Simulation summary

According to HSE06@PBE, the silver lithium tantalum oxide AgLiTa2O6 (R3) has a calculated band gap of 4.17 eV.

According to DFT (PBEsol), TiSi4C5 (R3m) (-2% biaxial strain in the (0001) plane) has a calculated band gap of 0.70 eV.